First-principles data

Formula & Symmetry & System & Method & Remark & Result \\
\hline
VSe2 & - & neutral Se vacancy in a sheet, 36-atom cell, V-rich & PBEsol & - & E$_{form}$ 0.7 eV \\
α-KB$_3$H$_8$ & - & Al on the B site ($\mathrm{Al_{B}}$) (4-fold site), 1 out of 12 & mBJ & - & computed widest band gap in the vicinity of the Fermi level 7.750 eV; computed highest occupied to lowest unoccupied eigenvalue gap 7.750 eV \\
CoTeO3 & Pnma & (001) surface, 5.3 Å film & HISS & not the ground state & max. atomic spin moment m$_s$ 2.647 μB \\
Cs$_3$Ag$_2$Cl$_3$Br$_2$ & I4/mmm & - & PET-OMAD-S (machine-learned potential) & without LO-TO splitting & ω$_{max}$(Γ) 242 cm⁻¹ \\
Sc5Ga2N7 & C2/m & (100) surface, 9.8 Å film & r2SCAN+SOC & - & valence band maximum below the vacuum level 5.1 eV \\
CdHgSSe & P3m1 & Te substituting for S (next to 4 Cd), 1 in 9 & PBEsol & - & substitution energy E$_{sub}$ 0.6 eV \\
CrMn$_2$Ni(110) slab & Fm$\bar{3}$m & slab thickness = 6.0 Å & PET-OMat-S (machine-learned potential) & - & specific surface energy 2.1 J m⁻² \\
BaYZn$_2$Ge$_2$(11$\bar{2}$0) slab & P$\bar{3}$m1 & slab thickness = 8.5 Å & optPBE-vdW & doubtful: it includes the strain energy of another functional's geometry & specific surface energy 0.9 J m⁻² \\
Ca4Ni3Bi8 & P-4m2 & neutral Ni vacancy (site 3 of 3), 30-atom cell, from the pure elements & LDA & doubtful: it includes the strain energy of another functional's geometry & E$_{form}$ 0.1 eV \\
Ir$_2$Bi$_2$TeS & P2$_1$ & - & HSE06 & - & heat of formation -0.4 eV/atom \\
Nb$_2$RuAl$_3$(10$\bar{1}$0) slab & P6$_3$/mmc & slab thickness = 4.5 Å & optB88-vdW & - & near-Fermi-level density of states (DOS, window half-width ≈ 0.2 eV) 0.560 states/eV per atom \\
Ir$_2$Ni(010) slab & Immm & slab thickness = 12.9 Å & EV93 & - & WF 4.8 eV \\